First-principles data

## SrPb3Ti4O12 [I4mm]
HSE06 results
net moment: 0.00 μB/atom